First-principles data

Sr3Cu2Ga9 intermetallic (space group No. 71) by DFT-r2SCAN => absorption cross section per unit volume of a small sphere in water from 400 to 700 nm 13 μm²/μm³, absorption cross section per unit volume of a small sphere in water from 700 to 1350 nm 4.1 μm²/μm³
MnFe6Ga (space group P-6m2) by DFT-r2SCAN => absorption cross section per unit volume of a small sphere in water from 400 to 700 nm 12 μm²/μm³, absorption cross section per unit volume of a small sphere in water from 700 to 1350 nm 4.3 μm²/μm³
Mg3Pd4Ga2 intermetallic (space group No. 164) by DFT-r2SCAN => absorption cross section per unit volume of a small sphere in water from 400 to 700 nm 33 μm²/μm³, absorption cross section per unit volume of a small sphere in water from 700 to 1350 nm 3.1 μm²/μm³
VWIr2 (space group Cmmm) by DFT-r2SCAN => absorption cross section per unit volume of a small sphere in water from 400 to 700 nm 7.9 μm²/μm³, absorption cross section per unit volume of a small sphere in water from 700 to 1350 nm 4.9 μm²/μm³
yttrium gallium telluride (Y5GaTe4) (space group No. 87) by r²SCAN+rVV10 => absorption cross section per unit volume of a small sphere in water from 400 to 700 nm 18 μm²/μm³, absorption cross section per unit volume of a small sphere in water from 700 to 1350 nm 11 μm²/μm³
GeMgNSr2 (space group No. 123) by DFT-r2SCAN => absorption cross section per unit volume of a small sphere in water from 400 to 700 nm 16 μm²/μm³, absorption cross section per unit volume of a small sphere in water from 700 to 1350 nm 10 μm²/μm³
Zr3Rh2IrGa3 intermetallic (space group No. 189) by DFT-r2SCAN => absorption cross section per unit volume of a small sphere in water from 400 to 700 nm 10 μm²/μm³, absorption cross section per unit volume of a small sphere in water from 700 to 1350 nm 6.0 μm²/μm³
Ca2AgGa (space group Amm2) by DFT-r2SCAN => absorption cross section per unit volume of a small sphere in water from 400 to 700 nm 32 μm²/μm³, absorption cross section per unit volume of a small sphere in water from 700 to 1350 nm 6.9 μm²/μm³
ThOsSi3 (space group I4mm) by DFT-r2SCAN => absorption cross section per unit volume of a small sphere in water from 400 to 700 nm 10 μm²/μm³, absorption cross section per unit volume of a small sphere in water from 700 to 1350 nm 4.0 μm²/μm³
ScMoGe (space group P4/nmm) by DFT-r2SCAN => absorption cross section per unit volume of a small sphere in water from 400 to 700 nm 13 μm²/μm³, absorption cross section per unit volume of a small sphere in water from 700 to 1350 nm 4.3 μm²/μm³
Mg5Ag4In intermetallic (space group No. 123) by DFT-r2SCAN => absorption cross section per unit volume of a small sphere in water from 400 to 700 nm 9.6 μm²/μm³, absorption cross section per unit volume of a small sphere in water from 700 to 1350 nm 1.9 μm²/μm³
zirconium nickel tin hydride (Zr6NiSn2H10) (space group No. 190) by DFT-r2SCAN => absorption cross section per unit volume of a small sphere in water from 400 to 700 nm 15 μm²/μm³, absorption cross section per unit volume of a small sphere in water from 700 to 1350 nm 5.4 μm²/μm³
AgInSbSe4 (space group No. 74) by r²SCAN+rVV10 => absorption cross section per unit volume of a small sphere in water from 400 to 700 nm 5.5 μm²/μm³, absorption cross section per unit volume of a small sphere in water from 700 to 1350 nm 2.0 μm²/μm³
tantalum tin silicide (Ta5Sn2Si) (space group No. 140) by DFT-r2SCAN => absorption cross section per unit volume of a small sphere in water from 400 to 700 nm 13 μm²/μm³, absorption cross section per unit volume of a small sphere in water from 700 to 1350 nm 4.8 μm²/μm³
BaMg11Ag intermetallic (space group No. 12) by DFT-r2SCAN => absorption cross section per unit volume of a small sphere in water from 400 to 700 nm 11 μm²/μm³, absorption cross section per unit volume of a small sphere in water from 700 to 1350 nm 2.7 μm²/μm³
scandium platinum antimonide (Sc6PtSb2) (space group No. 189) by DFT-r2SCAN => absorption cross section per unit volume of a small sphere in water from 400 to 700 nm 17 μm²/μm³, absorption cross section per unit volume of a small sphere in water from 700 to 1350 nm 6.1 μm²/μm³
PdS2Se4Ta2 (space group No. 12) by r²SCAN+rVV10 => absorption cross section per unit volume of a small sphere in water from 400 to 700 nm 9.5 μm²/μm³, absorption cross section per unit volume of a small sphere in water from 700 to 1350 nm 4.6 μm²/μm³
La3RhPd2In3 intermetallic (space group No. 189) by DFT-r2SCAN => absorption cross section per unit volume of a small sphere in water from 400 to 700 nm 18 μm²/μm³, absorption cross section per unit volume of a small sphere in water from 700 to 1350 nm 6.9 μm²/μm³
Nd3Pt7Sb4 (space group C2/m) by DFT-r2SCAN => absorption cross section per unit volume of a small sphere in water from 400 to 700 nm 13 μm²/μm³, absorption cross section per unit volume of a small sphere in water from 700 to 1350 nm 5.8 μm²/μm³
BaAl intermetallic (space group No. 194) by r²SCAN+rVV10 => absorption cross section per unit volume of a small sphere in water from 400 to 700 nm 28 μm²/μm³, absorption cross section per unit volume of a small sphere in water from 700 to 1350 nm 8.8 μm²/μm³
BCTa4 (space group No. 10) by DFT-r2SCAN => absorption cross section per unit volume of a small sphere in water from 400 to 700 nm 11 μm²/μm³, absorption cross section per unit volume of a small sphere in water from 700 to 1350 nm 5.0 μm²/μm³
yttrium gold zinc silicide (Y2Au4ZnSi3) (space group No. 115) by DFT-r2SCAN => absorption cross section per unit volume of a small sphere in water from 400 to 700 nm 15 μm²/μm³, absorption cross section per unit volume of a small sphere in water from 700 to 1350 nm 8.2 μm²/μm³
Zr3S4 (space group Cmmm) by DFT-r2SCAN => absorption cross section per unit volume of a small sphere in water from 400 to 700 nm 40 μm²/μm³, absorption cross section per unit volume of a small sphere in water from 700 to 1350 nm 5.3 μm²/μm³
Ca2RhAl3 intermetallic (space group No. 194) by DFT-r2SCAN => absorption cross section per unit volume of a small sphere in water from 400 to 700 nm 18 μm²/μm³, absorption cross section per unit volume of a small sphere in water from 700 to 1350 nm 6.1 μm²/μm³